First-principles data

| crystal | space group | theory | density of states within about 0.4 eV of the Fermi level [states/eV per atom] |
|---|---|---|---|
| Nb<sub>17</sub>O<sub>47</sub> | P2/m, #10 | MS-B86bl | 0.524 |